At the DFT (PBEsol) level, BaPbBO3Br (P3) (+2.4% biaxial strain in the (0001) plane) shows an E_strained − E_unstrained of 6.450 meV/atom and a mean in-plane stress σ_∥ (positive = tensile) of 1.907 GPa.